Within DFT (r2SCAN), Rb2KNp2O7 (P21) is found to have a formation enthalpy of -2.81 eV per atom.